CdCuZn2O4 [P2/m, #10] | PBEsol | DOS near E_F (about ±0.2 eV): 0.460 states/eV per atom
Sc4CoAg3 [P4/mmm], +3.6% uniaxial strain along [001], other dimensions held | AM05 | DOS near E_F (about ±0.2 eV): 0.944 states/eV per atom | largest single-site spin moment (m_max): 0.001 Bohr magnetons
TaMo2Se2Te4 [P3m1] | rVV10 | DOS near E_F (about ±0.2 eV): 0.495 states/eV per atom
PtCuPTe2 [Cmc2_1, #36], (100) in-plane biaxial strain of +1% | r2SCAN | DOS near E_F (about ±0.2 eV): 0.231 states/eV per atom | energy relative to the unstrained structure: 2.166 meV per atom | half-trace of the in-plane stress tensor (compression negative): 1.571 GPa
TaNb4VC3 [Cm, #8] | mBEEF | DOS near E_F (about ±0.2 eV): 0.380 states/eV per atom
GeBi2Se2Te2 [R-3m, #166], at a pressure of 6 GPa | r2SCAN (remark: doubtful) | DOS near E_F (about ±0.2 eV): 0.389 states/eV per atom
NaMg5 [P6/mmm] | BLYP | DOS near E_F (about ±0.2 eV): 0.416 states/eV per atom | G_Hill: 15.65 GPa | aggregate Young's modulus Y (VRH): 38.58 GPa | elastic stiffness constant C11: 41.29 GPa | elastic stiffness constant C12: 12.68 GPa | elastic stiffness constant C13: 13.40 GPa
ZrHfSi [I4/mmm, #139], with the lattice vectors of ZrTiSi | r2SCAN | DOS near E_F (about ±0.2 eV): 0.512 states/eV per atom | G_Hill: 85.01 GPa | aggregate Young's modulus Y (VRH): 221.1 GPa | elastic stiffness constant C11: 246.7 GPa | elastic stiffness constant C12: 185.5 GPa | elastic stiffness constant C13: 103.9 GPa
Na2HfTaO6 [P4/mmm] | PBEsol | DOS near E_F (about ±0.2 eV): 0.529 states/eV per atom | G_Hill: 89.87 GPa | aggregate Young's modulus Y (VRH): 230.2 GPa | elastic stiffness constant C11: 287.3 GPa | elastic stiffness constant C12: 178.4 GPa | elastic stiffness constant C13: 57.83 GPa
In3GaSb4 [R-3m, #166] | MGGAC | DOS near E_F (about ±0.2 eV): 0.560 states/eV per atom
Ca3MgZn2N2Sb2 [Pm, #6], with the lattice vectors of Ca3MgZn2N2As2 | PBEsol | DOS near E_F (about ±0.2 eV): 0.129 states/eV per atom
tetragonal caesium superoxide, (001) in-plane biaxial strain of -1.2% | r2SCAN (remark: doubtful: the average over energy may be far from the value at the Fermi level itself, and can even change the other way) | DOS near E_F (about ±0.2 eV): 2.295 states/eV per atom
Ni4Ge [P-1, #2] | r2SCAN | DOS near E_F (about ±0.2 eV): 1.053 states/eV per atom
TaAsSe [P4/nmm, #129] | mBEEF | DOS near E_F (about ±0.2 eV): 0.637 states/eV per atom
CdAg3 [Cmcm, #63] | LDA | DOS near E_F (about ±0.2 eV): 0.233 states/eV per atom
Au3Cu [Pmmn, #59] | HSE06 | DOS near E_F (about ±0.2 eV): 0.237 states/eV per atom
Y2TiFe3Ge4 [C222, #21] | r2SCAN | DOS near E_F (about ±0.2 eV): 0.389 states/eV per atom | spin polarisation of the electronic states near the Fermi level: -10.11 % | largest single-site spin moment (m_max): 2.685 Bohr magnetons
TaS2 (tantalum disulphide) [R-3m, #166], -2% [11-20] uniaxial strain | HSE03 | DOS near E_F (about ±0.2 eV): 0.425 states/eV per atom | average Fermi velocity: 6.101 10⁵ m/s
MnFe5Al4 [P4/mmm, #123] | WC | DOS near E_F (about ±0.2 eV): 1.110 states/eV per atom | spin polarisation of the electronic states near the Fermi level: -14.97 % | largest single-site spin moment (m_max): 1.724 Bohr magnetons
TaMo6 [R-3m, #166] | r2SCAN+SOC | DOS near E_F (about ±0.2 eV): 0.460 states/eV per atom
SbSO [I4/mmm, #139], with the lattice vectors of BiSO | PBEsol | DOS near E_F (about ±0.2 eV): 0.133 states/eV per atom
CaLaPd2As2 [P-3m1, #164], (0001) in-plane biaxial strain of -1.5% | BEEF-vdW | DOS near E_F (about ±0.2 eV): 0.242 states/eV per atom
Ba2Au5Sb2P [P-4m2] | r2SCAN (remark: doubtful) | DOS near E_F (about ±0.2 eV): 0.252 states/eV per atom
K2TaCl6 (potassium hexachlorotantalate(IV)) [Fm-3m, #225] | r2SCAN+rVV10 | DOS near E_F (about ±0.2 eV): 0.981 states/eV per atom
Ru2PtNiAl4 [P4mm, #99] | LDA (VWN) | DOS near E_F (about ±0.2 eV): 0.429 states/eV per atom
HfTi2Cr2N5 [R3m, #160], (0001) in-plane biaxial strain of +1.6% | PBEsol | DOS near E_F (about ±0.2 eV): 0.399 states/eV per atom | spin polarisation of the electronic states near the Fermi level: 5.53 % | largest single-site spin moment (m_max): 2.221 Bohr magnetons | energy relative to the unstrained structure: 7.767 meV per atom | half-trace of the in-plane stress tensor (compression negative): 8.300 GPa
Co3GeSi [Cmcm] | AM05 | DOS near E_F (about ±0.2 eV): 0.637 states/eV per atom | spin polarisation of the electronic states near the Fermi level: -14.56 % | largest single-site spin moment (m_max): 0.590 Bohr magnetons
Pd6In [R-3, #148] | r2SCAN | DOS near E_F (about ±0.2 eV): 0.831 states/eV per atom
Ta2Si [I4/mcm], +0.8% uniaxial strain along [110] | PBEsol | DOS near E_F (about ±0.2 eV): 0.559 states/eV per atom | energy relative to the unstrained structure: 0.918 meV per atom | longitudinal stress in uniaxial tension (+) or compression (−): 2.450 GPa
V3Co [Pm-3n, #223], +1% [110] uniaxial strain | PBEsol (remark: doubtful: the average over energy may be far from the value at the Fermi level itself, and can even change the other way) | DOS near E_F (about ±0.2 eV): 0.775 states/eV per atom
IrSi2 [Fm-3m, #225] | PBEsol | DOS near E_F (about ±0.2 eV): 0.316 states/eV per atom | average Fermi velocity: 8.450 10⁵ m/s | G_Hill: 24.32 GPa | aggregate Young's modulus Y (VRH): 70.05 GPa | elastic stiffness constant C11: 214.0 GPa | elastic stiffness constant C12: 186.5 GPa
B2 WMo [Pm-3m, #221], (001) in-plane biaxial strain of +2% | PBEsol | DOS near E_F (about ±0.2 eV): 0.547 states/eV per atom | average Fermi velocity: 6.154 10⁵ m/s | energy relative to the unstrained structure: 21.29 meV per atom | half-trace of the in-plane stress tensor (compression negative): 10.95 GPa